SrLaCo(100) in Cmcm, 5.9 Å thick
functional: DFT-r2SCAN
remark: doubtful: a label or description may not fit the structure that was computed
work function Φ: 2.66 eV

B<sub>4</sub>CO<sub>4</sub>(110) in I-4, 12.1 Å thick
functional: r2SCAN+D4
surface energy σ: 1.41 J/m^2

TaAu<sub>5</sub> in Amm2
functional: DFT-r2SCAN
bulk elastic modulus: 168 GPa

MgZnO<sub>2</sub> in P2/m, neutral O vacancy defect (next to 1 Mg and 5 Zn), 32-atom host supercell, chemical potentials taken from the elemental phases
functional: DFT-r2SCAN
ΔE<sub>f</sub>: 5.00 eV